Computed values

| compound | symmetry | theory | density [g/cm³] | energy above competing phases [meV/atom] | states at Fermi level [per eV per atom] |
|---|---|---|---|---|---|
| Zr3AlC3 | P63/mmc | DFT-PBEsol | 5.78 | 127 | 0.28 |